First-principles data

Eu2AsI (R-3m) was studied in DFT (r2SCAN), where its bulk modulus equals 30 GPa. magnesium orthogermanate (P4_122) (spin-unpolarized) was studied in DFT (r2SCAN), where its bulk modulus equals 168 GPa. When Mg2GeO4 (olivine, Pnma) is measured, the bulk modulus is 120 GPa (single crystal, 298 K, adiabatic).